Simulation summary

When orthorhombic Be$_{4}$O$_{3}$S in Amm2 (ε$_{biax}$ = -2% in the (001) plane) is calculated with r2SCAN+D3(BJ), the ΔE vs. the undeformed cell is 7.933 meV per atom and the mean in-plane stress (negative in compression) is -7.444 GPa.

We ran r2SCAN on Cd3Hg3Se5Te in P3m1 (-1.5% biaxial strain in the (10-10) plane, other dimensions held) and found that its ΔE vs. the undeformed cell is 4.646 meV per atom and its mean in-plane stress (negative in compression) is -1.710 GPa.

When rhombohedral ordered K$_{0.5}$Na$_{0.5}$BaBr$_{3}$ in R3 (ε$_{biax}$ = -1.5% in the (0001) plane) is calculated with PET-OMat-S (machine-learned potential), the ΔE vs. the undeformed cell is 0.926 meV per atom and the mean in-plane stress (negative in compression) is -0.273 GPa.

When berndtite (stannic sulfide) in P$\bar{3}$m1 (sheared by +3.6% between the [0001] and [11$\bar{2}$0] axes) is calculated with r2SCAN+rVV10, the ΔE vs. the undeformed cell is 0.911 meV per atom and the σ$_{shear}$ is 0.344 GPa.

When rhombohedral Sb$_{2}$Se$_{2}$Te in R$\bar{3}$m ([0001] axis strained uniaxially by -2%) is calculated with rev-vdW-DF2, the ΔE vs. the undeformed cell is 1.253 meV per atom and the σ$_{uniaxial}$ (tensile > 0) is -0.673 GPa.

We ran PBEsol on cubic ordered Mg$_{0.25}$Zn$_{0.75}$O in P$\bar{4}$3m ([001] axis strained uniaxially by -1.5%) and found that its ΔE vs. the undeformed cell is 0.532 meV per atom and its σ$_{uniaxial}$ (tensile > 0) is -0.765 GPa.

When orthorhombic KLiO in Cmce (sheared by +1.5% between the [100] and [010] axes) is calculated with LDA, the ΔE vs. the undeformed cell is -0.080 meV per atom and the σ$_{shear}$ is -0.033 GPa.

We ran LDA on rhombohedral AlBP$_{2}$ in R3m (sheared by +2.4% between the [1$\bar{1}$00] and [0001] axes) and found that its ΔE vs. the undeformed cell is 1.716 meV per atom and its σ$_{shear}$ is 1.461 GPa.